PBEsol on HSE06 geometries gives an O vacancy (charge +2; 5.7 Å into the orthorhombic Hf0.5Zr0.5O2 from the interface; nearest its centre are O at 0.3 Å, Hf at 2.0 Å and Zr at 2.2 Å) in a stack of layer of (100)-oriented o-Hf0.5Zr0.5O2 with an amorphous SiO2 underlayer (remark: atoms' shifts narrowly missed their lab check; one small model of the interface; the alloy is an ordered stand-in; atoms move off their sites; the defect has rebonded away from its first site) an initial-state contribution to the defect-induced Zr 3d binding-energy shift of an atom 3.5 Å from the defect's center of 0.26 eV and an initial-state contribution to the defect-induced O 1s binding-energy shift of an atom 3.6 Å from the defect's center of 0.22 eV.